First-principles data

Calculations on SrPt₃Al₂ (space group P6/mmm, #191) with rMS-RPBEl yield a formation energy of -1.04 eV per atom. Calculations on TiMoPtAl3 (space group Amm2) with DFT (LDA) yield a volume of 14.6 Å³ per atom.